Computed values

Calculations on an ordered monolayer of the carboxylic acid C13H10O2 (R-COOH → RCOO* + ½ H2, R = biphenyl-4-yl) on bare RuAl(110) (3.19 molecules per nm², 2 per cell) with rev-vdW-DF2 (remark: this kind of calculation missed its lab check; r2SCAN+rVV10's magnetism here may be an artefact) yield a monolayer thickness (top atom of the uncoated surface to top atom of the molecules, excluding H) of 8.3 Å.
Calculations on C in an interstitial position (C_i) in ordered AlSb0.125As0.875 in F-43m (alloy with an ordered atomic arrangement) with DFT (r2SCAN) (remark: the spin is unsure; a lower state may be missing) yield an unpaired electron count at charge +1 of 1, an unpaired electron count at charge 0 of 2, an unpaired electron count at charge -1 of 1, an unpaired electron count at charge -2 of 0.0, an on-site magnetic moment of C in the +1 charge state, integrated over the PAW sphere of 0.38 μ_B and an on-site magnetic moment of C in the 0 charge state, integrated over the PAW sphere of 0.44 μ_B.
With hybrid DFT (HSE06), we obtain for Mg on Ga's site next to a vacancy of As in zinc-blende GaAs in F-43m (in its lowest form at each charge) (remark: the spin is unsure) a ΔEf (q = -2, EF = E_VBM) at a hydrostatic volume change ΔV/V0 = -1.5% of -142 meV, a ΔEf (q = -2, EF = E_VBM) at a hydrostatic volume change ΔV/V0 = +1.5% of 120 meV, a strain-induced change in formation energy of the defect in charge state -2 with the Fermi level at the valence band maximum, most favourable orientation, (001) biaxial strain of -2% of -709 meV, a strain-induced change in formation energy of the defect in charge state -2 with the Fermi level at the valence band maximum, most favourable orientation, (001) biaxial strain of +2% of -250 meV, a formation energy at -1% strain under [110] uniaxial stress relative to the unstrained crystal, charge state -2, energetically most favourable orientation, Fermi level at the valence band maximum of -267 meV and a formation energy at +1% strain under [110] uniaxial stress relative to the unstrained crystal, charge state -2, energetically most favourable orientation, Fermi level at the valence band maximum of -88 meV.
Calculations on a 6-layer stack of BN in Ab Bc Ab Ca Ab Bc stacking (stacking listed bottom to top, anions in uppercase) with r2SCAN+rVV10 (remark: not checked against measurements) yield a mean electrostatic potential at the atomic positions in layer 5 referenced to that in layer 4 (bottom layer counted first) of 118.6 mV, an interlayer electron transfer from layer 4 up to layer 5 of -3.25 ×10¹² cm⁻², a mean electrostatic potential at the atomic positions in layer 6 referenced to that in layer 5 (bottom layer counted first) of 93.9 mV and an interlayer electron transfer from layer 5 up to layer 6 of -2.95 ×10¹² cm⁻².
Calculations on an O atom (in C2F3O2; bonded to C, and to Sn of the surface) of the adsorbed product of the step OH* + CF3COOH → O2CCF3* + H2O on SnO2(110) (rutile), hydroxylated, with 4.7 terminal OH/nm² and 4.7 bridging OH/nm² (adsorbed at a surface density of 0.78 × 10¹⁴ per cm²) with PBEsol ΔSCF on r2SCAN+rVV10 geometries (remark: not checked against measurements; the product may have lower forms) yield a chemical shift ΔEb of the oxygen 1s binding energy relative to oxygen bonded to carbon in CF3COOH vapour of -2.02 eV.
With r2SCAN+rVV10, we obtain for the reaction N-Zr(C5H5)(NH2)2* + NH3 → N-Zr(NH2)3* + CpH (co-reactant's ligand exchange; following N-H* + ZrCp(NMe2)3 → N-Zr(C5H5)(NMe2)2* + HNMe2 and then N-Zr(C5H5)(NMe2)2* + NH3 → N-Zr(C5H5)(NH2)(NMe2)* + HNMe2 and then N-Zr(C5H5)(NH2)(NMe2)* + NH3 → N-Zr(C5H5)(NH2)2* + HNMe2; the grafted Zr is bonded to one NH of the surface) on β-Si3N4(0001) terminated with 6.0 NH2 and 6.0 NH groups per nm² (1.50 nm² supercell) a ΔZPE‡ relative to the adsorbed pre-reaction complex of -0.21 eV, a zero-point energy correction to the transition-state energy relative to the separated reactants of -0.08 eV, a change in zero-point energy upon adsorption, before any reaction of 0.13 eV and a ZPE contribution to ΔE_rxn (separated products relative to separated reactants) of -0.04 eV.
Calculations on the reaction SiH4(g) → SiH3* + H* (dissociative adsorption) at two top atoms that face each other across a trough (bare Si and bare Si) on otherwise H-covered Si(110) (1.25 nm² cell) with transition-state theory on HSE06-D3(BJ)//r2SCAN+rVV10 (remark: r2SCAN+rVV10 missed its lab check on barriers; a barrierless path may exist) yield a log10 of the rate in s⁻¹ per unoccupied site for gas-phase reactant at 1 Torr crossing the barrier at 400 °C of 4.7, a log10 of the rate in s⁻¹ per unoccupied site for gas-phase reactant at 1 Torr crossing the barrier at 600 °C of 4.5, a log10 of the rate in s⁻¹ per unoccupied site for gas-phase reactant at 1 Torr crossing the barrier at 800 °C of 4.5, a log10 of the rate in s⁻¹ per unoccupied site for gas-phase reactant at 1 Torr crossing the barrier at 1000 °C of 4.5, a log₁₀ of the first-order rate constant for reaction from the adsorbed state, in s⁻¹, at 400 °C of 11.0 and a log₁₀ of the first-order rate constant for reaction from the adsorbed state, in s⁻¹, at 600 °C of 11.1.
With r2SCAN molecular dynamics, we obtain for the recoil ejection of N from the surface of copper (111) (clean starting surface, added nitrogen coverage 1.5 nm⁻²) (outermost surface N, 3-fold coordinated to Cu, one run after a 3.786 eV kick straight out along the normal, lateral cell area 0.66 nm², 0 K) an attractive force drawing N back to the surface after 7.93 fs of 3.57 eV/Å, an attractive force drawing N back to the surface after 18.96 fs of 1.78 eV/Å, an attractive force drawing N back to the surface after 34.93 fs of 0.61 eV/Å, an attractive force drawing N back to the surface after 54.58 fs of 0.27 eV/Å and an attractive force drawing N back to the surface after 82.65 fs of 0.10 eV/Å.
With rev-vdW-DF2, we obtain for HCOOH(ads) → HCOO(ads) + H(ads) on Mo(321) at a Cl precoverage of 7.2 nm⁻² (surface cell area 1.11 nm²) (remark: not checked against measurements; the layer rearranges into a higher form than its reference, and a lower one may exist) a ΔrE for separately adsorbed species of -0.82 eV.
Calculations on the Nb-O pair (Nb_Hf–O_i) in monoclinic HfO2 in P2_1/c (charge 0, spin 1/2, about C1 symmetry, nucleus: Nb with 7 O at 1.93 to 2.33 Å, part of the defect, 3.66 Å from the atom with the most spin) with hybrid DFT (HSE06) (remark: not checked against measurements; this charge is never the stable one) yield a ⁹³Nb quadrupolar coupling constant (CQ) of -76.6 MHz and a ηQ of 0.65.
Calculations on polar orthorhombic (Pca21) HfO2 with Pr on 18.8% of the cation sites and compensating vacancies on 4.69% of the O sites (0 GPa, Hf26Pr6O61 quasirandom supercell, single configuration) with DFT-PBEsol (remark: not checked against measurements; the polar phase is strongly distorted) yield an a lattice parameter of 5.266 Å, a lattice parameter b of 5.120 Å and a unit-cell dimension along the c axis of 5.165 Å.
With DFT (r2SCAN), we obtain for layered hexagonal (held flat) AlN with Mg on 25% of the cation sites and Hf on 25% of the cation sites, with the dopants confined to every second basal plane (unstrained Al24Mg12Hf12N48 supercell) (remark: not checked against measurements) an energy relative to the wurtzite-type (B4) structure of 58.8 meV per formula unit.
Calculations on substitutional F on the O site (F_O) in Si2N2O in Cmc2_1 (total magnetization (μB): 0 for q = +1, 1 for q = 0) with HISS (remark: one charge is never the lowest (negative U); one vibration describes it poorly; from an extrapolated curve; such values missed their lab check) yield a Huang–Rhys factor on the q = 0 potential energy surface, starting from the q = +1 structure of 77.
With binary-encounter-Bethe (BEB) theory on G0W0 levels//ωB97X-D3(BJ), we obtain for gaseous GaH2F (name: fluorodihydridogallium) (remark: not checked against measurements) a total electron-impact ionization cross section at 12 eV of 0.00533 Å², a total electron-impact ionization cross section at 15 eV of 0.341 Å², a total electron-impact ionization cross section at 20 eV of 1.32 Å², a total electron-impact ionization cross section at 30 eV of 2.79 Å², a total electron-impact ionization cross section at 50 eV of 4.26 Å² and a total electron-impact ionization cross section at 70 eV of 4.79 Å².
With r2SCAN+rVV10, we obtain for the band of the O-H stretch of hydrogen-bonded OH bonded to Hf and Si (one mode per cell) at the reacting site before the step O-HfCl3* + Me2NNH2 → O-HfCl2(NHNMe2)* + HCl (earlier: HfCl4 binds at O-H and loses Cl as HCl) on hydroxylated α-cristobalite SiO2(101) (single silanols, 4.9 OH/nm²) (cell area 1.6 nm²) a ⟨d⟩ of the stretching bonds of 0.978 Å, a longitudinal interatomic force constant (Cartesian IFC) of the bond of 42.9 eV/Å² and a hydrogen-to-oxygen distance in the hydrogen bond of 2.15 Å.
Calculations on the protonolysis reaction Ti(CH3)Cl3 + (CH3)3CNH2 → Ti((CH3)3CNH)Cl3 + CH4 in the gas phase with ωB97M-V//ωB97X-D3(BJ) yield an Eckart-barrier tunneling enhancement factor at the highest saddle point at 100 °C of 8.4, an Eckart-barrier tunneling enhancement factor at the highest saddle point at 200 °C of 3.2, an Eckart-barrier tunneling enhancement factor at the highest saddle point at 300 °C of 2.1 and an Eckart-barrier tunneling enhancement factor at the highest saddle point at 400 °C of 1.7.
Calculations on an O atom (bonded to 2 In and 1 Ga; 3.95 Å from the defect) at interstitial H (charge -1; as H on metal; nearest metals Ga at 1.5 Å, In at 2.0 Å, In at 2.8 Å, Ga at 3.1 Å and In at 3.5 Å) in indium gallium oxide (amorphous, 1 In per 1 Ga) with LAK on r2SCAN geometries (remark: such values missed their lab check; a learned potential made the glass; usually not the lowest form at this charge) yield an oxygen-17 quadrupolar coupling C_Q of -4.31 MHz.
With optB86b-vdW on r2SCAN geometries, we obtain for substitutional Ga on the C site (Ga_C) in W2C in P-31m (lowest-energy inequivalent site) (remark: not checked against measurements) a defect formation energy of dissolved Ga, carbon chemical potential from diamond, Ga from its bulk of 4.73 eV.
Calculations on an ordered monolayer of C6H6O (R-OH → RO* + H*, R = phenyl, H* on a surface anion) on unpassivated (110) face of rutile-structured TiO2 (surface density 5.23 molecules per nm², 2 in each cell) with rev-vdW-DF2 (remark: this kind of calculation missed its lab check; sensitive to the slab's thickness; not every molecule is bonded to the surface; protons moved, so the layer isn't quite the equation's product) yield a monolayer thickness (top atom of the uncoated surface to top atom of the molecules, excluding H) of 5.5 Å.
With DFT-PBEsol, we obtain for Ag randomly substituted for Ta in Ta in Im-3m (defect-to-lattice-site ratio 12.0:100) a N(EF) of 0.98 states/(eV atom).
Calculations on the reaction HF(g) → HF(surface, split or whole) on Ge(100)-(2×1) slab with one H per dimer atom, after 0.8 HF molecules per nm² are adsorbed (1.28 nm² surface cell) with rev-vdW-DF2//r2SCAN+rVV10 (remark: r2SCAN+rVV10 missed its lab check on metals; a rebuilt layer, which a real surface needn't reach) yield an average ΔE of reaction over the coverage range from zero to the present coverage of -0.30 eV.
With r2SCAN+rVV10//rev-vdW-DF2, we obtain for SiH3 adsorbed on Ir(111) precovered with 7.8 Cl per nm² (1.03 nm² cell) (remark: the same calculation in rev-vdW-DF2 missed its lab check on clean surfaces; a bond is so stretched that an adsorbate may be little more than its pieces; the layer rearranges into a higher form than its reference, and a lower one may exist; an adsorbed state may be short-lived; the search may have missed a lower arrangement of the layer) a ΔEf [SiH4(g)/H2(g) reference] of -1.66 eV.
With DFT (r2SCAN), we obtain for substitutional Ag on the Ti site (Ag_Ti) in tetragonal SrTiO3 in I4/mcm (total magnetization (μB): 0 for q = +1, 1 for q = 0) (remark: the same atoms are lower as another defect; one charge is never the lowest (negative U); depends on the cell's size; may include a distortion of the host itself; such values missed their lab check) a reorganisation energy λ for q = +1, starting at the q = 0 equilibrium geometry of 0.80 eV, a Huang–Rhys factor on the q = +1 potential energy surface, starting from the q = 0 structure of 18, an effective phonon energy ħΩ in charge state +1, along the +1/0 configuration coordinate of 32 meV, a reorganisation energy λ for q = 0, starting at the q = +1 equilibrium geometry of 0.94 eV, a Huang–Rhys factor on the q = 0 potential energy surface, starting from the q = +1 structure of 21 and an effective phonon energy ħΩ in charge state 0, along the +1/0 configuration coordinate of 35 meV.
Calculations on the Zn-Zn pair (Zn_Al–Zn_Al) in alpha-Al2O3 in R-3c (charge -1, spin 1/2, about C1 symmetry, nucleus: O with 2 Al at 1.86 to 1.96 Å and 2 Zn at 1.96 to 2.08 Å, with the most spin) with r2SCAN on HSE06 geometries (remark: HSE06, which gave the structure, may spread the hole too far) yield a ¹⁷O quadrupole coupling constant of -7.82 MHz and a local spin population from Voronoi analysis of 0.359 electrons.